{"formula": "alpha-quartz SiO2", "case": "iridium-for-silicon substitution (Ir_{Si}), charge +2, spin 1/2, about C2 symmetry, nucleus: O with 2 Si at 1.59 to 1.64 Å, 3.47 Å from the atom with the most spin, mean of 2 alike", "xc": "r2SCAN on HSE06 geometries", "remark": "in a test radical the isotropic part was over 25% off the all-electron value", "isotropic ¹⁷O hyperfine constant A_iso [MHz]": -1.24, "oxygen-17 anisotropic hyperfine constant b, defined by A∥ = a + 2b [MHz]": -1.12}